Calculated properties

* AlB2-type B2Ta (P6/mmm, no. 191): PBE DOS within ~0.2 eV of E_F 0.338 states/eV per atom, average v_F 8.602 10⁵ m/s, ħω_p (directional average) 9.041 eV, Drude ħω_p (ab-plane component) 8.907 eV, c-axis unscreened plasma energy 9.304 eV, direction-averaged ρλ 5.804 10⁻¹⁶ Ω m²
* Al4CuRu (Cmmm, no. 65), +1% biaxial strain parallel to (100): LDA DOS within ~0.2 eV of E_F 0.308 states/eV per atom, strain-induced change in total energy 1.918 meV/atom, average in-plane normal stress (+ tensile, − compressive) 2.348 GPa
* TaC (P63/mmc): LAK DOS within ~0.2 eV of E_F 0.392 states/eV per atom, average v_F 6.714 10⁵ m/s
* Re2VS4Se2, sheet, +4% biaxial strain in its plane: PBE DOS within ~0.2 eV of E_F 0.312 states/eV per atom
* AsCNb2 MAX phase (P63/mmc, no. 194): PBE DOS within ~0.2 eV of E_F 0.350 states/eV per atom
* Al3NiPt (P3m1, no. 156), uniaxial strain ε = +0.8% along [1-100]: PBE DOS within ~0.2 eV of E_F 0.218 states/eV per atom, strain-induced change in total energy 0.522 meV/atom, uniaxial stress (+ tensile, − compressive) 1.394 GPa
* YPt5 (P6/mmm), on the lattice of YRh5: WC (remark: doubtful) DOS within ~0.2 eV of E_F 0.575 states/eV per atom
* BaLi2 (P6/mmm), on the lattice of BaAu2: PBE+D3 DOS within ~0.2 eV of E_F 0.669 states/eV per atom, average v_F 4.281 10⁵ m/s
* δ-H2Ti (Fm-3m, no. 225), +2.4% strain along the [111] axis, no transverse cell relaxation: r2SCAN DOS within ~0.2 eV of E_F 0.519 states/eV per atom, average v_F 1.902 10⁵ m/s, strain-induced change in total energy 0.642 meV/atom, uniaxial stress (+ tensile, − compressive) 2.491 GPa
* GaNiO3 (R-3): PBE (remark: not the ground state; doubtful: the run may have ended in a false, metastable or unconverged electronic or spin state) DOS within ~0.2 eV of E_F 0.728 states/eV per atom, maximum spin magnetic moment on a single atom 0.753 μ_B
* CS2Sn2 (I4/mmm, no. 139): PBE+D3(BJ) DOS within ~0.2 eV of E_F 0.282 states/eV per atom
* rhombohedral Sb (R-3m, no. 166), -2.25% biaxial strain parallel to (10-10): LDA (remark: doubtful: the k-mesh, or the interpolation on it, may be too coarse) DOS within ~0.2 eV of E_F 0.102 states/eV per atom